| formula | case | theory | remark | transition-state energy referenced to the vapor-phase reactant [eV] |
|---|---|---|---|---|
| reaction Mo(CH2CHCH2)Cp(CO)2* → Mo(cyclo[CCHCHCHCH])(CH2CHCH2)(CO)2* + H* on Mo(321) precovered with 1.8 (Cp) per nm² | surface cell area 1.67 nm² | optB88-vdW//rev-vdW-DF2 | the same calculation in rev-vdW-DF2 missed its lab check on clean surfaces' barriers | -3.71 |